compound & space group & system & functional & atomic volume [Å3/atom] \\
\hline
Al$_{4}$As$_{3}$Bi & P-43m & - & DFT (LDA) & 24.3 \\
pyrite-type GeN$_{2}$ & - & at 20 gigapascals & DFT-PBEsol & 8.0 \\